Task: estimate the PBEsol result for O substituting for N in rock-salt TiN [Fm-3m] (1 in 16).
Answer: density of states within about 0.4 eV of the Fermi energy 0.417 states/eV per atom

Q: What does PBEsol give for neutral antisite La on the Y sublattice in tetragonal LaYB4C4 [P4/m, tetragonal] (supercell of 40 atoms)?
A: The density of states within about 0.4 eV of the Fermi energy is 0.184 states/eV per atom.

Task: estimate the r²SCAN result for a Sb-on-Ge substitution in trigonal SnGe [P-3m1, trigonal] (substitution level 1/18).
Answer: density of states within about 0.4 eV of the Fermi energy 0.213 states/eV per atom

Task: estimate the PBE result for Al substituting for Si in NbSiC2 [R3m] (1 in 7).
Answer: density of states within about 0.4 eV of the Fermi energy 0.375 states/eV per atom

Q: What does GFN1-xTB (tight binding) give for a neutral Ge vacancy (site 4 of 5) in SnSi4Ge5 [R3m] (30-atom cell)?
A: The density of states within about 0.4 eV of the Fermi energy is 0.307 states/eV per atom.

Q: What does PBEsol give for GeSi4C [P3m1]?
A: The density of states within about 0.4 eV of the Fermi energy is 0.135 states/eV per atom.

Q: What does LDA give for a nanosheet of Nb2Te3S?
A: The density of states within about 0.4 eV of the Fermi energy is 0.733 states/eV per atom.

Task: estimate the LDA result for WC-type NbN.
Answer: density of states within about 0.4 eV of the Fermi energy 0.137 states/eV per atom